Task: estimate the DFT-r2SCAN result for tetragonal V4Zn5 (I4/mmm, no. 139).
Answer: magnetic moment per atom 0.0 Bohr magnetons per atom

Q: What does DFT (LDA) give for MoRuP (Pnma)?
A: The spin-fluctuation contribution μs to the electron-electron repulsion is 0.55.

Task: estimate the DFT-r2SCAN result for Al32AsN31 (P-43m).
Answer: crystal density 3.32 g/cm³, decomposition energy ΔEd (compound minus competing phases) 79 meV per atom and cohesion energy 5.68 eV/atom

Task: estimate the r2SCAN+U result for cubic Mg6TiO8 (Fm-3m, no. 225).
Answer: magnetic moment per atom 0.0 Bohr magnetons per atom